DFT results

Calculations on the reaction Nb-O + CH3OH → Nb-OCH3 + H-O of one molecule with one Nb-O bond in amorphous Nb2O5 (at one 1.83 Å bond picked as typical, with the attacked Nb bonded to 5 O, and the leaving O to 2 Nb at an angle of 136° to the bond, before the molecule comes) with r2SCAN+rVV10 (remark: a learned potential made the glass) yield a net atomic charge on the attacked Nb (Bader) of 2.83 e and a Bader charge of the leaving oxygen of -1.10 e.